DFT results

According to PBEsol, Si: the Si(001) surface with 1 Al, 2 O and 1 H added, structure b69216 has an energy from the start of -1.20 eV. According to PBEsol, HfO2: polar orthorhombic HfO2 with 1 Al and 3 H added, and 1 Hf removed, structure 920df9 has an energy from the start of -1.01 eV.